First-principles data

- polar orthorhombic (Pca2_1) HfO₂, Si on 6.25% of cation sites, uncompensated O vacancies on 1.56% of O sites, zero stress, one Hf₃₀Si₂O₆₃ special quasirandom structure (SQS): LDA (remark: not checked against measurements) lattice constant a 5.191 Å, lattice constant b 4.945 Å, lattice constant c 4.954 Å
- beta-silicon carbide, K_C, under the most favourable growth conditions for the dopant, Δμ_K = -0.28 eV and Δμ_C = -0.59 eV relative to the elemental phases: r²SCAN with HSE06 band edges (remark: not converged with the cell's size; not checked against measurements) formation energy with Fermi level at valence band top (charge +2) 7.48 eV, formation energy with Fermi level at valence band top (charge +1) 9.11 eV, formation energy with Fermi level at valence band top (charge 0) 11.26 eV
- amorphous SiO₂ surface carrying 4.1 × 10¹⁴ OH/cm², band of the rock of CH3 bonded to N (mixed with the rock of CH3 bonded to C; the lower in wavenumber of 2 such; 4 modes per cell) at the reacting site after the step O-H* + O-Hf(NEtMe)3* → (O)2Hf(NEtMe)2* + HNEtMe (earlier: Hf(NEtMe)4 binds at O-H and loses NEtMe as HNEtMe), simulation cell of 1.5 nm²: r²SCAN+rVV10 (remark: such values missed their lab check in r2SCAN+rVV10; one small patch, and a learned potential made the glass; the product may have lower forms) harmonic wavenumber of the band's lowest mode 1096 cm-1, harmonic wavenumber of the band's highest mode 1122 cm-1
- solid CuCl₂ (C2/m), etch reaction CuCl2(s) + N2H4(g) → CuCl2(N2H4)(g): RPBE//r²SCAN+rVV10 (remark: only r2SCAN+rVV10 has a lab check's verdict) overall reaction energy per atom removed -0.45 eV
- gas-phase dissociative ionization e⁻ + SiHEt2 → SiEt2⁺ + H + 2 e⁻: ωB97M-V//ωB97X-D3(BJ) (remark: not checked against measurements) thermochemical threshold energy at 0 K 10.21 eV
- a-GaZnO (Ga:Zn = 5:1), O vacancy holding one H (charge 0; as H on metal; the missing O was bonded to 3 Ga; nearest metals Ga at 1.7 Å, Ga at 2.2 Å, Ga at 2.3 Å, Zn at 3.2 Å and Ga at 3.5 Å): r2SCAN (remark: not checked against measurements; a learned potential made the glass; this form is never the stable one in HSE06) standard deviation of the whole ESR pattern from In, Ga and H hyperfine splittings 114.4 mT, standard deviation of the whole ESR pattern from In, Ga and H hyperfine splittings (without the nucleus that adds most) 34.7 mT, participation ratio of the spin (as a share of a cell of about 170 atoms) 0.037
- tetragonal (P42/nmc) ZrO2 with Ce on 6.25% of the cation sites, clamped to the polar phase's (001) plane at -3% biaxial strain, in its own lowest orientation, one quasi-random Zr30Ce2O64 cell: LDA (remark: not checked against measurements) mean optical permittivity 5.75
- amorphous In-Ga-Zn oxide (In:Ga:Zn = 5:1:6), Zn atom (bonded to 5 O at 1.99 to 2.10 Å), defect-free, quenched sample 3: LAK on r²SCAN geometries (remark: such values missed their lab check; a learned potential made the glass) quadrupole coupling C_Q of ⁶⁷Zn 23.4 MHz
- hydrogen-terminated silicon (111) with one Si-H bond per top-layer atom, etch step (*Si)3Si• + BCl3(g) → (*Si)3SiCl + BCl2(g) (the dangling bond taking Cl from BCl3), in-plane cell area of 1.15 nm²: HSE06-D3(BJ)//r²SCAN+rVV10 with a CCSD(T) cluster correction (remark: this method missed its lab check on barriers; semilocal DFT tends to lower or remove radicals' barriers) transition-state energy (relative to the separated reactants) 0.81 eV, reverse barrier (from the adsorbed products) 0.26 eV
- gas-phase reaction AsCl2(OEt) → AsCl2 + OEt: a collision-limit estimate on r²SCAN-D4//PBE0-D3(BJ) (remark: not checked against measurements) log10 of an upper bound on the high-pressure rate constant in s⁻¹ (200 °C) -12.1, log10 of an upper bound on the high-pressure rate constant in s⁻¹ (300 °C) -6.5, log10 of an upper bound on the high-pressure rate constant in s⁻¹ (400 °C) -2.6
- ordinary bond between two As atoms in the near-interface region of Al₂O₃ on (001)-oriented, As-terminated In₀.₅Ga₀.₅As, 1.2 Å into the In0.5Ga0.5As from interface 1, the upper As-terminated (001) face of In0.5Ga0.5As against Al2O3, total charge 0, reaction: among the atoms of As-As + HF, a step that breaks As-As, Al-O and F-H and forms As-As, As-H, Al-F and Al-F: HSE06 (remark: one path at one site in one model; a more direct path may be much lower; an end point may not be fully relaxed; not checked against measurements) forward barrier 0.28 eV, reverse barrier 1.77 eV
- aqueous reaction H2O2 + H14Si9 (SMILES [SiH2]1[SiH]2[SiH2][SiH]3[SiH2][SiH]1[SiH2][SiH]3[SiH2]2) → H2O + H14OSi9 (SMILES O[Si]12[SiH2][SiH]3[SiH2][SiH]([SiH2][SiH]1[SiH2]3)[SiH2]2), 1 mol dm⁻³ in pure water, undissociated forms, no explicit solvent: ωB97M-V/C-PCM//B3LYP-D4 (remark: checked against only a few measurements) Gibbs energy of reaction at 25 °C -392.0 kJ/mol